Calculated properties

With HSE06+D3(BJ), we obtain for PdNb2Se5S in Cm (remark: doubtful: it includes the strain energy of another functional's geometry) a ΔH_f of -0.83 eV per atom.

Calculations on Nb3MoNi2Cu2 in P4mm with SevenNet-l3i5 (machine-learned potential) (remark: doubtful: it relaxed to a cell whose proportions differ from the given one's by over 8%) yield a cell volume per atom of 14.5 Å3/atom.

With hybrid DFT (HSE06), we obtain for neutral interstitial Ba (Ba_i) in BaLaTe2 in R3m (28-atom simulation cell, with respect to the elemental phases) (remark: doubtful: it includes the strain energy of another functional's geometry) a defect formation energy of 2.10 eV.

With optB88-vdW, we obtain for a (1 1 0)-oriented surface of Z-phase NbCrN (4.2 Å thick film) a density of states within about 0.2 eV of the Fermi energy of 0.660 states/eV per atom.

With DFT-PBEsol, we obtain for Sc5CuSe5S3 in Cm an electron band mass of 0.64 m0.

With PBEsol+SOC, we obtain for Fe13CoIr2 in P4/mmm a density of states within about 0.4 eV of the Fermi energy of 0.826 states/eV per atom, a largest on-site spin moment of 2.586 Bohr magnetons and a max. abs. orbital moment on a single atom of 0.083 Bohr magnetons.

Calculations on a (1 0 1)-oriented surface of Cu2SiSe4 in I-42m (14.2 Å thick film) with DFT (r2SCAN) yield a mean nearest-neighbour (NN) spacing of 2.299 Å, a slab thickness between the outermost nuclei of 13.33 Å and a smallest interatomic separation of 2.247 Å.

Calculations on a (0 0 1)-oriented surface of HoAu2 in I4/mmm (9.0 Å thick film) with hybrid DFT (HSE06) yield a net spin moment of 1.42 μ_B/atom.

With DFT (r2SCAN), we obtain for ordered W0.5Mo2.5Ir2Pt in Pmm2 an a-axis lattice constant of 2.750 Å, a b-axis lattice constant of 4.451 Å and a c of 14.59 Å.

Calculations on W substituting for Si in orthorhombic SiSe2 in Ibam (1 in 16) with rVV10 yield a substitution energy E_sub of 2.09 eV.

Calculations on Ge substituting for Si (site 7 of 8) in RuCoNi6Si8 in Pm (1 in 16) with DFT (r2SCAN) yield a substitution energy E_sub of 0.57 eV.

With PET-MAD-S 1.6 (machine-learned potential), we obtain for Pt substituting for Ir in MoIr3 in P63/mmc (1 in 18) a substitution energy E_sub of 0.23 eV.

With DFT (r2SCAN), we obtain for Ba2GeBi2 in C2/m a smallest interatomic separation of 2.795 Å.

With r2SCAN+rVV10, we obtain for TaIr in Pmma a density of states within about 0.4 eV of the Fermi energy of 0.722 states/eV per atom.

With MACE-MPA-0 (machine-learned potential), we obtain for a substitutional Sb impurity at the Pd site (SbPd) in L12 Pd3Sn in Pm-3m (sublattice concentration 1/24) a substitution energy E_sub of 0.87 eV.

Calculations on the (001) surface of PdAu3In2 in C2/m (8.9 Å film) with DFT-PBEsol (remark: doubtful) yield a density of states within about 0.2 eV of the Fermi energy of 0.346 states/eV per atom.